Computed values

- SrZn5 (space group P6/mmm): DFT (PBEsol) ρλ along the c-axis 10.75 10⁻¹⁶ Ω m²